Computed values

Fe2PdAl2B2 (iron palladium aluminum boride) (space group Cmmm, No. 65) / DFT (PBEsol) / density of states within about 0.2 eV of the Fermi energy: 0.447 states/eV per atom / near-E_F spin polarization: -0.30 % / arithmetic mean of the Voigt and Reuss shear moduli: 96.86 GPa / Young's modulus (Voigt–Reuss–Hill average): 248.9 GPa / max. atomic spin moment m_s: 0.996 μ_B / Poisson's ratio ν_H in the Hill approximation: 0.285